Computed values

formula, symmetry, method, result
GaSb₃Se₃Te₃, Pm, r²SCAN+rVV10+SOC, mean atomic volume 29 Å³ per atom
Ba₂AlTaO₆, Fm3̄m, PBEsol, electron effective mass 0.84 m_e